[r2SCAN-D4//PBE0-D3(BJ)] gas-phase reaction IrCp(chd) + NH3 → Ir(NH2)(chd) + CpH, chd: 1,3-cyclohexadiene (remark: not checked against measurements): reaction enthalpy at 298 K = 173.6 kJ/mol
[hybrid DFT (HSE06)] corundum (Al2O3), interstitial Si diffusion, path: the lowest for long-range travel, charge +4 (remark: depends on the cell's size; a rival form or path lies close; not checked against measurements): lowest principal value of the saddle's elastic dipole less the ground state's orientation average (positive if it expands the crystal) = 1.3 eV, middle principal value of the saddle's elastic dipole less the ground state's orientation average (positive if it expands the crystal) = 9.7 eV, highest principal value of the saddle's elastic dipole less the ground state's orientation average (positive if it expands the crystal) = 17.3 eV
[harmonic transition-state theory on optB88-vdW//rev-vdW-DF2] reaction Ru(CH2CHCHCH2)(PhEt)* → Ru(cyclo[C(CHCH3)CHCHCHCHCH])(CH2CHCHCH2)* + H* on Ru(0001) precovered with 7.5 NH per nm², 1.59 nm² cell, PhEt: ethylbenzene (remark: the same calculation in rev-vdW-DF2 missed its lab check on clean surfaces' barriers; may be too fast, as any rise to the separated fragments isn't counted): log10 of the forward rate constant in s⁻¹ (200 °C) = 7.5, log10 of the forward rate constant in s⁻¹ (300 °C) = 8.4, log10 of the forward rate constant in s⁻¹ (400 °C) = 9.1, log10 of the reaction probability per collision from the gas (300 °C, if the layer doesn't block it) = -1.8
[PBE0-D3(BJ)//ωB97X-D3(BJ)] gas-phase dissociation MoOCl(OMe) → MoOCl + OCH3 (remark: not checked against measurements): bond dissociation energy at 0 K = 3.95 eV
[ωB97M-V//ωB97X-D3(BJ)] the gas-phase dissociative ionization e⁻ + Rh(hfac)(CO)2 → Rh(hfac)(CO) + CO⁺ + 2 e⁻, hfac: hexafluoroacetylacetonato (remark: not checked against measurements): thermochemical threshold energy at 0 K = 16.25 eV
[PBEsol at r2SCAN's lattice] alpha-quartz SiO2 (P3221), Mg_Si, q = -2, point group C2: mean distance from Mg to 4 O neighbours (for the defect's Mg) = 1.894 Å
[r2SCAN+rVV10] wurtzite GaN with Li on 4.17% of the cation sites and Zr on 8.33% of the cation sites, stress-free, one quasi-random Ga42Zr4Li2N48 cell, uniform polarization reversal through the layered hexagonal structure (remark: not checked against measurements): switching barrier = 364.3 meV per formula unit, energy of the reversed state relative to the start, with the dopants left in place = -0.3 meV per formula unit, spontaneous polarization (half the charge switched along c) = 128.8 μC/cm²
[B3LYP-D4/C-PCM with no outer waters] aqueous [InF2(OH)(H2O)3] complex, octahedrally coordinated, singlet spin state: O-H bond length of the most positive H = 0.972 Å, zero-point energy = 231.3 kJ/mol, coordination number of In = 6
[r2SCAN+rVV10] lanthanum-doped ZrO2 in the polar Pca2_1 phase, La on 6.25% of cation sites with compensating V_O on 1.56% of O sites, coherently strained (111) film, 0% biaxial, disorder represented by one Zr30La2O63 quasirandom cell, single ferroelectric domain, 1-axis long, 3-axis parallel to the fluorite-referenced polarization (remark: not checked against measurements): piezoelectric constant e33 = -1.62 C/m², piezoelectric constant e31 = -1.63 C/m², piezoelectric constant e32 = -1.91 C/m², piezoelectric constant e15 = -0.29 C/m², piezoelectric constant e24 = 0.69 C/m²
[r2SCAN molecular dynamics] Si(100)-(2×1), with one H on each dimer atom, then modified (H replaced by Cl: 0.8 per nm²), recoil ejection of Cl from the surface, kick along the outward normal to the Cl atom, which has 1 Cl-Si bond to the surface and is outermost, 1.18 nm² cell at 0 K (remark: this method missed its lab check on differences between elements' cohesive energies; from the kinematics of one elastic head-on hit from behind, so not a sputtering threshold): minimum He ion energy to give the threshold recoil = 13.5 eV, minimum Ne ion energy to give the threshold recoil = 5.33 eV, minimum Ar ion energy to give the threshold recoil = 4.95 eV, minimum Kr ion energy to give the threshold recoil = 5.90 eV, minimum Xe ion energy to give the threshold recoil = 7.36 eV, minimum electron energy to give the threshold recoil = 74.2 keV
[PBEsol + Landauer transport] Al-rich antiphase boundary on (1 1 1) with displacement vector 1/2[1 0 0] in fluorite AuAl2 (remark: the same calculation in r2SCAN missed its lab check on pure metals' clean boundaries): specific resistance = 0.573 fΩ m², mean electron reflection probability = 30.3 %, Landauer conductance per area = 0.5293 ×10¹⁵ S/m²
[r2SCAN+rVV10//rev-vdW-DF2] the reaction Co(cyclo[CCHCHCHCH])(CO)2* → Co(CO)2* + cyclo[CCHCHCHCH]* on Al/Co-terminated CoAl(110) (remark: this method puts whole depositions too far uphill; the energy of spin polarization is rev-vdW-DF2's; the slab's lower magnetic state isn't used): reaction energy (each species adsorbed separately) = 0.92 eV
[optB88-vdW//rev-vdW-DF2] dissociation of adsorbed CH3O into adsorbed CH3 and O on Rh(211) (remark: the same calculation in rev-vdW-DF2 missed its lab check): activation barrier from the adsorbed reactant = 1.48 eV
[PBEsol + dilute-defect thermodynamics with r2SCAN vibrations] W5Si3 (I4/mcm), Si_i, in an interstitial hole (non-split), lowest formation energy among the sites found (remark: not checked against measurements): log10 of the equilibrium concentration per lattice site at 400 °C (stoichiometric crystal) = -34.9, log10 of the equilibrium concentration per lattice site at 400 °C (0.2 at.% excess Si) = -31.2, log10 of the equilibrium concentration per lattice site at 400 °C (0.2 at.% excess W) = -36.8
[ωB97M-V/SMD//B3LYP-D4] first intermediate in the aqueous cleavage of the Si-N bond of Si(NH2)3-NHSiF3 (a cluster model of silicon nitride) by acid hydrolysis with H3O⁺, 3 further explicit waters, etchant at 1 mol/L, associative path; at this point: adduct: Si-N Wiberg bond order (bond to the leaving group) = 0.68, intrinsic atomic orbital charge on the central Si = 1.73 e, intrinsic atomic orbital charge on the leaving N = -1.21 e, Si-O Wiberg bond order (new bond) = 0.41
[r2SCAN+rVV10//rev-vdW-DF2] MoO2Cl adsorbed on Si-terminated tetragonal MoSi2(112) precovered with 12.1 O per nm², 1.24 nm² cell (remark: the same calculation in rev-vdW-DF2 missed its lab check on clean surfaces; the surface itself rearranges; the layer rearranges into a higher form than its reference, and a lower one may exist; the layer has a lower arrangement that the search missed; may include a further rebuilding of the surface): adsorption energy (negative if bound) = -2.76 eV, change in adsorption energy from the clean surface (positive if weaker) = 2.42 eV
[DFT (r2SCAN)] amorphous InGaZnO_x (In/Ga/Zn molar ratio 1/3/2), O atom (bonded to 2 Ga and 1 Zn; 3.53 Å from the defect) at interstitial H (charge +1; as a hydroxyl; nearest metals Ga at 2.5 Å, Zn at 2.6 Å, Zn at 2.6 Å, Zn at 2.7 Å and Zn at 2.7 Å) (remark: such values missed their lab check; a learned potential made the glass): quadrupole coupling C_Q of ¹⁷O = 4.81 MHz, field-gradient asymmetry η = 0.48
[RPA@PBEsol//r2SCAN+rVV10] Hf(NMe2)4 adsorbed on bare β-Si3N4(0001), molecular adsorption, coverage 0.67 nm⁻² (remark: not checked against measurements; partly dissociated, with a bond stretched by over 18%; the surface is metastable, as it has a lower form): adsorption energy (negative if bound) = -8.55 eV
[PBE0-D3(BJ)//ωB97X-D3(BJ)] the gas-phase ion-pair formation e⁻ + ZnMeI → ZnI⁻ + CH3⁺ + e⁻ (remark: not checked against measurements): thermochemical threshold energy at 0 K = 10.71 eV
[B2GP-PLYP-D3(BJ)//ωB97X-D3(BJ)] Br atom loss from gaseous CFBr3 to form CFBr2 (remark: not checked against measurements): bond dissociation energy at 0 K = 2.45 eV
[hybrid DFT (HSE06)] t-phase ZrO2 (P42/nmc) with 12.5% Yb (cation-site basis) and 3.12% compensating O vacancies (O-site basis), fully relaxed, single Zr28Yb4O62 SQS (remark: the same calculation in r2SCAN+rVV10 missed its lab check): mean static permittivity (at fixed strain) = 33.8, lowest principal static permittivity (at fixed strain) = 24.9, middle principal static permittivity (at fixed strain) = 37.2, highest principal static permittivity (at fixed strain) = 39.3
[a collision-limit estimate on r2SCAN-D4//PBE0-D3(BJ)] gas-phase reaction [MoOF4]2 → 2 MoOF4 (remark: not checked against measurements): log10 of an upper bound on the high-pressure rate constant in s⁻¹ (200 °C) = 12.4
[ωB97M-V/SMD//B3LYP-D4] the aqueous cleavage of the Si-O bond of Si(OH)3-OZr(OH)3 (a cluster model of a silicate of Zr) by acid hydrolysis with H3O⁺, 3 further explicit waters, etchant at 1 mol/L, associative path (remark: this method missed its lab check; includes the metal's uptake of water; the metal may hold too few waters; forms with a further bridge, which can be much lower, were left out): Gibbs energy of the reactant complex relative to the separated reactants (25 °C) = -57.2 kJ/mol, Gibbs energy of the first transition state relative to the separated reactants (Si-O forms, 25 °C) = 18.1 kJ/mol, Gibbs energy of the first intermediate relative to the separated reactants (adduct, 25 °C) = 11.3 kJ/mol, Gibbs energy of the second intermediate relative to the separated reactants (adduct, 25 °C) = -3.4 kJ/mol, Gibbs energy of the third transition state relative to the separated reactants (Si-O breaks, 25 °C) = 9.4 kJ/mol, Gibbs energy of the product complex relative to the separated reactants (25 °C) = -37.3 kJ/mol
[DFT (r2SCAN)] Ir (Fm-3m), freestanding (111) thin film (t = 0.67 nm), 3 atomic planes, ordered array of 7.8 F adatoms per nm² on the upper surface: height of F above the film's highest atom = 1.93 Å, shortest distance from adsorbed F to Ir = 1.93 Å
[transition-state theory on rev-vdW-DF2//r2SCAN+rVV10 (no better than guessing on published processes)] bare TiN(100) vs. amorphous SiO2 (4.1 OH nm⁻²), initial uptake of bis(ethylbenzene)molybdenum after the inhibitor acetic acid (100 Pa; a layer with a one-molecule gap in each cell wherever it stays), at 10 Pa precursor (remark: this method missed its lab check on sticking probabilities; first steps on ideal surfaces, not a film's selectivity; one patch of a glass that a learned potential made; the slab has a lower form; this approach missed its lab check on selectivity; uptake on SiO2 is rough; uptake on TiN(100) is rough): log10 of the uptake rate on TiN(100) over that on SiO2 (150 °C) = -9.1
[r2SCAN-D4/SMD//B3LYP-D4 with no outer waters] C3H3N2⁻ binding to [Bi(H2O)8]³⁺ in water to give [Bi(C3H4N2)(OH)(H2O)5]²⁺ with release of 2 H2O, ligand, in any protonation state: imidazole (remark: the same calculation in ωB97M-V/SMD missed its lab check; the method's mean absolute error on like measurements is 8.8 log units): log10 of the binding constant at 25 °C = 21.5
[ωB97M-V//ωB97X-D3(BJ)] the gas-phase dissociation Ru(allyl)(cod)⁺ → Ru(cod) + allyl⁺, cod: 1,5-cyclooctadiene (remark: not checked against measurements): dissociation energy at 0 K = 4.62 eV
[hybrid DFT (HSE06)] an O vacancy in amorphous InGaZnO4 of low density (5.24 g/cm³), 168-atom sample no. 3 (remark: a learned potential made the glass; not checked against measurements; the RPA puts such levels lower in energy; corrected for the glass's own relaxation): transition level below conduction band (+2/0, between each charge's most stable site) = -0.16 eV
[RPBE ΔSCF on r2SCAN+rVV10 geometries] bare RuAl (110) substrate, surface Ru atom (bonded to 6 Al and 4 Ru, and to N of the adsorbate; 0.2 Å above the adsorbate-free surface's top heavy atom; one of 2 alike) beside intact adsorbed SiH(NMe2)3, 1.00 nm⁻² coverage (remark: its lab check passed, but had no case like this; its calibration, in a metal, may not carry over; at best metastable, as a reacted form is lower): core-level Ru 3d5/2 binding energy (from the Fermi level, calibrated to one measured line) = 278.85 eV
[DFT (r2SCAN)] interstitial-type O defect near the boundary of non-crystalline Al2O3 on non-crystalline InGaZn4O7, depth of 2.3 Å in amorphous Al2O3 from interface 2, 3 Al neighbor(s) in charge state 0, 3 Al neighbor(s) in charge state -2 (remark: one site in one model; the defect moves or rebonds away from this site; not converged with the cell's size; the same calculation in HSE06 missed its lab check): effective correlation energy U (charge -1) = -0.13 eV
[DFT (r2SCAN)] B-Ta2O5 (C2/c), Mg_Ta: unpaired electrons (charge +1) = 0.0, unpaired electrons (charge 0) = 1, unpaired electrons (charge -1) = 0.0, unpaired electrons (charge -2) = 1, unpaired electrons (charge -3) = 0.0
[ωB97M-V//ωB97X-D3(BJ)] gas-phase dissociative electron attachment e⁻ + NEt2 → CH3CHNCH2CH3 + H⁻, parent molecule: diethylaminyl radical (remark: not checked against measurements): thermochemical threshold energy at 0 K = 0.51 eV